* K2Bi2SnS6 (space group #162): DFT-LDA bulk elastic modulus 36 GPa